Calculated properties

crystal; system; method; backward pull on the AlBr unit 23.44 fs into the trajectory [eV/Å]; backward pull on the AlBr unit 50.71 fs into the trajectory [eV/Å]; backward pull on the AlBr unit 81.88 fs into the trajectory [eV/Å]; backward pull on the AlBr unit 120.84 fs into the trajectory [eV/Å]; backward pull on the AlBr unit 171.48 fs into the trajectory [eV/Å]
initially bare Al(110), then modified (added Br: 1.1 per nm²); recoil ejection of AlBr from the surface, kick along the outward normal to the group AlBr as a whole, which has 7 Al-Al bonds to the surface and whose Al lies 2.32 Å below the highest atom, 0.90 nm² cell at 0 K, one trajectory after a recoil of 2.765 eV; r²SCAN molecular dynamics; 1.16; 1.36; 1.12; 0.70; 0.50